[r²SCAN] SrCa10Mg2 [Fmmm, no. 69]: DOS at the Fermi level = 1.12 per eV per atom
[r²SCAN] TaPt6In [P4/mmm, no. 123]: DOS at the Fermi level = 0.14 per eV per atom